First-principles data

wurtzite AlN with Li on 2.08% of the cation sites and Hf on 4.17% of the cation sites, stress-free, one quasi-random Al45Hf2LiN48 cell, single domain
functional: DFT-LDA
remark: not checked against measurements
e33: 1.88 C/m2
e31: -0.70 C/m2
e15: -0.35 C/m2
clamped-film piezoelectric coefficient e31,f: -1.38 C/m2

Pca21-phase Hf0.5Zr0.5O2 doped with 6.25% Y and 3.12% Ge (cation-site basis) and containing 1.56% compensating O vacancies (O-site basis), σ = 0, Zr15Hf14Y2GeO63 SQS (one configuration), monodomain, direction 1 = longest axis, direction 3 = +P defined from the fluorite structure
functional: hybrid DFT (HSE06)
remark: not checked against measurements; functionals disagree widely
e33: -0.81 C/m2

Pca2₁ HfO2 with 25% Ce on the cation sites, σ = 0, Hf24Ce8O64 SQS (one configuration), monodomain, direction 1 = longest axis, direction 3 = +P defined from the fluorite structure
functional: DFT (r2SCAN)
remark: not checked against measurements
e33: -1.23 C/m2
e31: -1.28 C/m2
e32: -1.18 C/m2
e15: -0.15 C/m2
e24: 0.64 C/m2

Zn-substituted wurtzite BeO (41.7% cation-site substitution), cell and ions relaxed to zero stress, one Be28Zn20O48 SQS cell, single ferroelectric domain
functional: hybrid DFT (HSE06)
remark: not checked against measurements
e33: 0.85 C/m2
e31: 0.12 C/m2
e15: 0.09 C/m2
clamped-film piezoelectric coefficient e31,f: -0.15 C/m2

wurtzite-type GaN with zinc substituted on 8.33% and silicon on 8.33% of the cation sites, (0001) layer biaxially strained by -2%, one quasi-random Ga40Zn4Si4N48 structure, one polar domain
functional: r2SCAN+rVV10
remark: not checked against measurements
e33: 0.52 C/m2
e31: -0.65 C/m2
e15: -0.41 C/m2
clamped-film piezoelectric coefficient e31,f: -0.78 C/m2

wurtzite-type Al0.75Sc0.25N with zinc substituted on 8.33% and hafnium on 8.33% of the cation sites, cell and ions relaxed to zero stress, one Al28Sc12Hf4Zn4N48 SQS cell, single ferroelectric domain
functional: DFT (r2SCAN)
remark: not checked against measurements
e33: 2.46 C/m2
e31: -0.68 C/m2
e15: -0.26 C/m2
clamped-film piezoelectric coefficient e31,f: -2.21 C/m2

B-substituted wurtzite GaN (16.7% cation-site substitution), (0001) layer biaxially strained by 0%, one quasi-random Ga40B8N48 structure, one polar domain
functional: r2SCAN+rVV10
remark: not checked against measurements; functionals disagree widely
e33: -0.02 C/m2

wurtzite GaN with Sc on 50% of the cation sites, (0001) film at -1% biaxial strain, one quasi-random Ga24Sc24N48 cell, single domain
functional: DFT (r2SCAN)
remark: not checked against measurements
e33: 2.05 C/m2
e31: -0.59 C/m2
e15: -0.23 C/m2
clamped-film piezoelectric coefficient e31,f: -2.04 C/m2